Computed values

1. amorphous HfO2 with 6.7 OH per nm², reaction [C4H10O3P]H* + Ru(EtCp)2 → [C4H10O3P]Ru(EtCp)* + EtCpH (Ru(EtCp)2 = bis(ethylcyclopentadienyl)ruthenium) at a full inhibitor layer of butylphosphonic acid (bound by BuPO3H2 + OH* → PC4H10O3* + H2O; 3.3 per nm²), 1.19 nm² cell: HSE06-D3(BJ)//r2SCAN+rVV10 (remark: not checked against measurements; one patch of a glass that a learned potential made) reaction energy (from the separated reactants to the adsorbed products) 1.17 eV, reaction energy (from the separated reactants to the separated products) 1.81 eV
2. indium gallium oxide (amorphous, 1 In per 2 Ga), O atom (bonded to 1 In and 2 Ga at 1.81 to 2.28 Å), defect-free, quenched sample 1: LAK on r2SCAN geometries (remark: such values missed their lab check; a learned potential made the glass) quadrupole coupling C_Q of ¹⁷O 5.69 MHz
3. elementary step SiClN(CH3)2* → N(CH3)2* + SiCl* on NiSi(111) with mixed Ni/Si termination: harmonic transition-state theory on rev-vdW-DF2 (remark: this method missed its lab check on barriers; the surface itself rearranges; the saddle has no imaginary mode on a rigid slab; the barrier may be too low, as DFT didn't follow the whole path) log10 of the forward rate constant in s⁻¹ (200 °C) 8.6, log10 of the forward rate constant in s⁻¹ (300 °C) 9.4, log10 of the forward rate constant in s⁻¹ (400 °C) 9.9
4. vacancy-compensated Y-doped Pca2₁ ZrO2, Y on 6.25% of cation sites and vacancies on 1.56% of O sites, (111) film at 0% biaxial strain, one quasi-random Zr30Y2O63 cell, uniform polarization reversal with the polar and spacer layers swapping roles: r2SCAN+rVV10 mean travel of the anions relative to the cations 0.524 Å, effective charge of an anion over its travel -1.97 e
5. indium gallium oxide (amorphous, 3 In per 1 Ga), O atom (bonded to 3 In at 2.08 to 2.10 Å), defect-free, quenched sample 4: DFT-r2SCAN (remark: such values missed their lab check; a learned potential made the glass) quadrupole coupling C_Q of ¹⁷O 6.16 MHz, field-gradient asymmetry η 0.23
6. bare Cu(111), reaction Ru(EtCp)2 → C14H17Ru* + H* (by C-H scission; Ru(EtCp)2 = bis(ethylcyclopentadienyl)ruthenium) at a full inhibitor layer of pivalic acid (bound by tBuCOOH → C5H9O2* + ½ H2; 3.4 per nm²), less one molecule per cell,, 1.48 nm² cell, gas at 10 Pa: transition-state theory on optB88-vdW//r2SCAN+rVV10 (remark: not checked against measurements; the inhibitors move aside, over an unknown barrier; with estimated vibrations) Arrhenius activation energy of the reaction from the adsorbed state (250 °C) 1.05 eV, log10 of the rate constant of the reaction from the adsorbed state in s⁻¹ (250 °C) 3.8, log10 of the reverse rate constant in s⁻¹ (250 °C) 6.8, log10 of the reaction probability per collision (250 °C) -7.9
7. polar orthorhombic (Pca21) HfO2 with Si on 6.25% of the cation sites, (111) film at 0% biaxial strain, one quasi-random Hf30Si2O64 cell, uniform polarization reversal with the polar and spacer layers swapping roles: r2SCAN+rVV10 (remark: not checked against measurements) energy of the reversed state relative to the start, with the dopants left in place 0.0 meV per formula unit, spontaneous polarization (half the charge switched along c) 40.9 μC/cm², spontaneous polarization (normal to the film) 23.9 μC/cm²
8. surface reaction PO(ads) → O(ads) + P(ads) on Co/Si-terminated CoSi(100): harmonic transition-state theory on RPBE//rev-vdW-DF2 log10 of the forward rate constant in s⁻¹ (200 °C) 10.5, log10 of the forward rate constant in s⁻¹ (300 °C) 10.9, log10 of the forward rate constant in s⁻¹ (400 °C) 11.2, log10 of the backward rate constant in s⁻¹ (300 °C, per site at unit coverages) 9.8
9. electron-attachment-induced cleavage of vapor-phase Hf(O)H into neutral HfO and the atomic hydrogen anion: r2SCAN-D4//ωB97X-D3(BJ) (remark: not checked against measurements) thermochemical threshold energy at 0 K 1.99 eV
10. gaseous BF(OH2), name: aquafluoroboron: r2SCAN-D4//ωB97X-D3(BJ) (remark: not checked against measurements; the neutral has a lower form) vertical ionization energy 9.97 eV, adiabatic ionization energy 7.58 eV, adiabatic electron affinity (the anion is in loosely held pieces) 2.75 eV
11. the aqueous cleavage of the Si-H bond of Si(OH)3-H by HF, 3 further explicit waters, etchant at 1 mol/L, associative path: LC-ωPBE-D3(BJ)/SMD//B3LYP-D4 (remark: this method missed its lab check) Gibbs energy barrier at 25 °C (largest rise from the reactants or any minimum reached first) 75.8 kJ/mol, log10 of the Eyring rate per bond in s⁻¹ (25 °C, 1 mol/L of etchant) -0.5
12. gaseous CCl2Br⁺, singlet, cation of: bromodichloromethyl radical: ωB97X-D3(BJ) Hirshfeld charge on the C atom 0.12 e, Hirshfeld charge on each Cl atom 0.27 e, Hirshfeld charge on the Br atom 0.33 e